First-principles data

compound	space group	case	theory	superconducting T<sub>c</sub> within the isotropic approximation to Eliashberg theory [K]
Zn3GaAl3	R-3	spin-orbit: if heavy	isotropic Eliashberg theory in r2SCAN	2.1